At the optB86b-vdW level, ZrSiCSn (P3m1) (on the lattice of PbSiCSn) shows a DOS near EF (about ±0.4 eV) of 0.597 states/eV per atom.